Computed values

GeS [Imm2]
functional: r2SCAN+rVV10
ΔH_f: -0.22 eV per atom
experiment: GeS (orthorhombic, Pnma): formation enthalpy -69 kJ/mol

BaGa4O7 [C2/c, monoclinic]
functional: r2SCAN
ΔH_f: -2.29 eV per atom

Sr3CuFe2O8 [Pmm2, orthorhombic]
functional: r2SCAN+U
ΔH_f: -2.17 eV per atom

CdZn2Se3 [Cc, monoclinic]
functional: r2SCAN+rVV10
ΔH_f: -0.79 eV per atom